{"compound": "Mo4 Rh1 Ru1 W2", "space_group": "Pmmm", "method": "DFT-r2SCAN", "V/N [Å3/atom]": 15.3}